First-principles data

Task: estimate the r²SCAN result for tetragonal FeGaNNi₂ (space group P4/mmm).
Answer: ε_1 at 633 nm 5.8 and optical dielectric constant (imaginary part, 633 nm) 15

Q: What does r²SCAN give for tetragonal AgBaGe₂Zn (space group I4̄m2)?
A: The ε_1 at 633 nm is 3.3 and the optical dielectric constant (imaginary part, 633 nm) is 16.

Task: estimate the r²SCAN result for monoclinic P₂PtSc₆Se₃ (space group C2/m).
Answer: per-atom electron population of the occupied Sc(3d) states 1.9, occupied Sc 3d band center relative to the Fermi level -3.04 eV, per-atom electron population of the occupied Pt(5d) states 9.0, occupied Pt 5d band center relative to the Fermi level -3.81 eV, per-atom electron population of the occupied P(3p) states 4.1 and occupied P 3p band center relative to the Fermi level -3.40 eV

Task: estimate the r²SCAN result for La5Al2Sb (space group I4/mcm).
Answer: shear modulus of elasticity 19.2 GPa, E 50.6 GPa, lateral contraction ratio ν 0.32, calculated density 5.71 g/cm³, bulk modulus of elasticity 44.6 GPa and A^U 1.7

Task: estimate the r²SCAN result for SrMg4Ge2 (space group P42/mnm) (remark: metallic, and in good metals electrons carry most of the heat).
Answer: ratio of bulk modulus to shear modulus 1.44, longitudinal wave speed c_L 5.25 km/s, v_t 3.15 km/s, Debye velocity 3.48 km/s, Debye characteristic temperature 365 K and minimum lattice contribution to the thermal conductivity 0.80 W/(m K)

Task: estimate the HSE06 result for cubic Cl₆Cs₂GaK (space group Fm3̄m).
Answer: computed direct gap E_g^dir 4.95 eV and computed E_g (with SOC) 4.93 eV

Q: What does r²SCAN give for monoclinic CoLa₈Rh₂ (space group C2/m)?
A: The net spin moment is 0.06 μB/atom.

Q: What does r2SCAN+U shifted to the HSE06 gap give for orthorhombic MgMo₂O₅ (space group Cmcm)?
A: The computed optical absorption onset relative to E_g is 0.12 eV, the direct absorption onset at α = 10 μm⁻¹ is 2.24 eV, the direct absorption coefficient at 589 nm is 3.3 per μm and the ideal solar cell efficiency η (thickness L = 0.5 μm, direct absorption) is 21.2 %.

Task: estimate the r²SCAN result for monoclinic CrHf₂Na₂S₆ (space group C2/m).
Answer: maximum sphere-projected spin moment 3.35 Bohr magnetons

Task: estimate the r2SCAN+rVV10 result for Rb2KH3 (space group Immm).
Answer: electric field gradient V_zz at Rb 0.86 ×10²¹ V/m², η of the EFG at Rb 0.14, magnitude of e²qQ/h at the Rb site 2.78 MHz, position of the highest-frequency peak in the rubidium NQR spectrum 1.39 MHz, electric field gradient V_zz at K -0.69 ×10²¹ V/m² and η of the EFG at K 0.74

Task: estimate the r2SCAN+U result for K2Fe(SO4)2·6H2O (space group P21/c).
Answer: average Bader volume of K 20.9 Å³, average Bader volume of Fe 9.9 Å³, average Bader volume of H 1.7 Å³, average Bader volume of S 3.6 Å³ and average Bader volume of O 17.6 Å³

Task: estimate the r²SCAN result for Y5Pt2As (space group I4/mcm).
Answer: mean atomic volume 24.5 Å^3/atom